Calculated properties

PBE+D3(BJ) run on Cd2SO [P-4m2] (remark: doubtful: the cell and its end members may not have kept one structure) finished: mixing energy relative to CdO and CdS in the F-43m structure = 51.07 meV/atom